Computed values

Within DD-PBE0, H interstitial in low-density amorphous InGaZnO4 (5.53 g/cm³) (168-atom sample no. 4, Fermi level at the conduction band minimum, against ½H2) (remark: a learned potential made the glass; not checked against measurements; corrected for the glass's own relaxation) is found to have a min. E_f over sites (charge state +1) of -0.50 eV.